[HSE06 on r2SCAN+rVV10 geometries] monoclinic (P21/c) HfO2 with Sr on 3.12% of the cation sites and compensating vacancies on 1.56% of the O sites, clamped to the polar phase's (001) plane at +2% biaxial strain, in its own lowest orientation, one quasi-random Hf31SrO63 cell (remark: not checked against measurements): total energy relative to the ferroelectric orthorhombic (Pca2_1) film = -78.3 meV per formula unit
[DFT (PBEsol)] clean Ge(001)-2×1, band of the Ge-H stretch of GeH bonded to B and two Ge (one mode per cell) at the reacting site after the step BH3(g) → BH2* + H* (at the two atoms of one dimer (bare Ge and bare Ge)), 2.6 nm² cell (remark: not checked against measurements; other bonds also changed, which the equation doesn't show; the product may have lower forms; rough, from few k-points): I_IR per cell (in-plane, x + y) = 100 km/mol
[G₀W₀@r2SCAN + r2SCAN relaxation energies] CuAu-ordered GaAlAs2 [P-4m2], Rh on Al's site, an ordered alloy (remark: less sure for a partly filled d or f shell; a charge may not be stable; not converged with the cell's size; not checked against measurements): (2+/+) level relative to the valence band maximum = 0.29 eV
[LAK on r2SCAN geometries] amorphous In-Zn oxide (In:Zn = 1:2), O atom (bonded to 4 Zn; to 1 In and 3 Zn without the defect; 3.32 Å from the defect) at an O vacancy with one H 3.9 Å away (charge -1; as H on metal; the missing O was bonded to 1 In and 3 Zn; the metals nearest to the vacant site are In at 1.7 Å, Zn at 1.8 Å, In at 2.4 Å, In at 2.5 Å and Zn at 3.2 Å) (remark: such values missed their lab check; a learned potential made the glass; it may ionize in a larger cell; metals trap two of the electrons, and in HSE06 such forms are almost never as stable as charge +1; includes a lasting rearrangement of the glass): C_Q(¹⁷O) = -1.21 MHz
[HSE06 on r2SCAN geometries] amorphous InZnO_x (In/Zn = 1/1), O atom (bonded to 3 In and 1 Zn; 3.03 Å from the defect) at an O vacancy holding two H (charge +2; as one H on metal and a hydroxyl; the missing O was bonded to 3 In; nearest metals In at 1.9 Å, In at 2.3 Å, In at 2.7 Å, Zn at 3.3 Å and Zn at 3.4 Å) (remark: such values missed their lab check; a learned potential made the glass; includes a lasting rearrangement of the glass): C_Q(¹⁷O) = 1.66 MHz
[r2SCAN+rVV10] α-cristobalite SiO2(101) with 4.9 single silanols per nm², reaction O-AlH2(NEtMe2)* + NH3 → O-AlH(NH2)(NEtMe2)* + H2 (co-reactant's ligand exchange; following O-H* + AlH3(NEtMe2) → O-AlH2(NEtMe2)* + H2; the grafted Al is bonded to one O of the surface), 1.63 nm² cell: slab HOMO energy vs. vacuum after reaction (any gas-phase product removed) = -6.07 eV, lowest unoccupied energy level of the product slab with respect to vacuum, without any gaseous by-product = -0.71 eV, μ_after − μ_before for the surface in this step (per cell, outward component, without any gaseous product) = 0.25 e Å
[G0W0@ωB97X-D3(BJ)//ωB97X-D3(BJ)] gaseous HfH, name: hafnium monohydride (remark: not checked against measurements): E_B of occupied level 1 (numbered from the HOMO, degenerate levels grouped) = 6.6 eV, E_B of occupied level 2 (numbered from the HOMO, degenerate levels grouped) = 6.6 eV, E_B of occupied level 3 (numbered from the HOMO, degenerate levels grouped) = 7.3 eV, E_B of occupied level 4 (numbered from the HOMO, degenerate levels grouped) = 11.1 eV
[DFT (PBEsol)] diffusion of the pair of substitutional S and a vacancy on Sc sites in bulk Al3Sc (remark: the same calculation in r2SCAN missed its lab check; a path might leave an antisite behind): barrier to migration = 2.90 eV
[ωB97M-V/SMD//B3LYP-D4] cleavage of the Zn–O bond of the Zn(OH)(H2O)2–OSn(OH)3 cluster by H3PO4 in aqueous solution (model of In, Ga, Zn or Sn oxide, e.g. IGZO or ITO), 3 further explicit waters, etchant at 1 mol/L, a path on which the metal first binds the new group (remark: this method missed its lab check; a structure keeps a stray imaginary mode; includes the metal's uptake of water; the metal may hold too few waters; forms with a further bridge, which can be much lower, were left out): free energy of the Zn–O bond-forming transition state TS1 relative to the isolated reactants at 25 °C = -125.7 kJ/mol
[RPBE on r2SCAN+rVV10 geometries] short-circuited Al(111)/wurtzite AlN(0001)/Al(111) capacitor, 12 cation planes thick, fcc Al strained to fit the film, abrupt single-domain model (remark: not checked against measurements; an electrode reconstructed): internal electric field along the film normal (positive along the polarization) = 0.4 MV/cm
[ωB97M-V/SMD//B3LYP-D4] cleavage of the Al–O bond by H3PO4 in water for the Al(OH)F(H2O)-OAl(OH)2(H2O) cluster model of Al2O3, 3 further explicit waters, etchant at 1 mol/L, a path on which the metal first binds the new group (remark: this method missed its lab check; the metal has fewer neighbors than in many solids, so may react far more easily than its film; the metal may hold too few waters; ωB97M-V's barriers on metals are below measured ones; forms with a further bridge, which can be much lower, were left out): Gibbs free energy barrier at 25 °C (largest rise from the reactants or any preceding minimum) = 61.0 kJ/mol, log10(k_Eyring/s⁻¹) per bond at 25 °C with 1 mol/L etchant = 2.1
[LAK on r2SCAN geometries] non-crystalline In–Ga–Zn oxide with [In]:[Ga]:[Zn] = 2:3:1, In atom (with a share of the trapped electrons; neighbours O at 2.17, 2.17, 2.18 and 2.34 Å; nearest metal In at 2.80 Å; 4.26 Å from the defect) at an O vacancy holding one H (charge -1; as H on metal; the missing O was bonded to 3 In and 1 Ga; nearest metals Ga at 2.0 Å, In at 2.3 Å, In at 2.3 Å, In at 2.4 Å and Ga at 2.8 Å) (remark: such values missed their lab check, which had only other elements; a learned potential made the glass; it may ionize in a larger cell; metals trap two of the electrons, and in HSE06 such forms are almost never as stable as charge +1; includes a lasting rearrangement of the glass): QCC C_Q for In-115 = -230 MHz, EFG asymmetry parameter η = 0.59